First-principles data

Crystal	Symmetry	Method	Colour CIELAB (L*)	Colour CIELAB (a*)	Colour CIELAB (b*)	Colour CIELAB (C*)
Ir2NiLa4	C2/m	r²SCAN	74	1	8	8
AlZn3Ta2	P6_3/mmc	r²SCAN	76	-2	0.00	2
Ti5NbSn2	I4/mmm	r²SCAN	78	1	3	3
Co3Ni2	R-3m	r²SCAN	84	1	2	2